Computed values

With harmonic transition-state theory on rev-vdW-DF2, we obtain for the reaction CHNH* → HCN* + H* on Si-terminated NiSi2(111) (remark: this method missed its lab check on barriers) a log10 kf(200 °C) in s⁻¹ of -1.6, a log10 kf(300 °C) in s⁻¹ of 0.9, a log10 kf(400 °C) in s⁻¹ of 2.7 and a log10 of the reverse reaction rate per site in s⁻¹ at unit coverages and 300 °C of 3.1. With PBE0-D3(BJ)//ωB97X-D3(BJ), we obtain for the gas-phase dissociation SiH2(OEt) → SiH(OEt) + H (remark: not checked against measurements) a dissociation energy at 0 K of 2.39 eV.